crystal & space group & functional & V/N [Å³ per atom] \\
\hline
Ba$_{5}$SrSO$_{5}$ & Cm & PBEsol & 21.8 \\